With HSE06 on r2SCAN geometries, we obtain for a Zn atom (bonded to 4 O; 2.58 Å from the defect) at interstitial H (charge -1; as H on metal; nearest metals Zn at 1.6 Å, In at 1.9 Å, Zn at 2.6 Å, Ga at 3.0 Å and In at 3.3 Å) in InGaZnO₄ in the amorphous state (remark: such values missed their lab check; a learned potential made the glass; usually not the lowest form at this charge) a C_Q (e²qQ/h) of ⁶⁷Zn of 43.4 MHz.